a-InGaZnO4 (cooling rate 270 K/ps), Zn atom (bonded to 4 O at 1.91 to 2.25 Å), no defects, quench #7 / HSE06 on r2SCAN geometries (remark: such values missed their lab check; a learned potential made the glass) / C_Q (e²qQ/h) of ⁶⁷Zn -29.1 MHz